DFT results

| compound | theory | remark | reaction energy at infinite separation of the adsorbed species [eV] |
|---|---|---|---|
| the reaction CHNH* → CNH* + H* on Al-terminated NiAl(100) | r2SCAN+rVV10//rev-vdW-DF2 | not checked against measurements | 0.48 |
| elementary step SiClCH3* → CH3* + SiCl* over (Ni,Si)-terminated NiSi(010) indexed with b < a < c | r2SCAN+rVV10//rev-vdW-DF2 | not checked against measurements | -0.24 |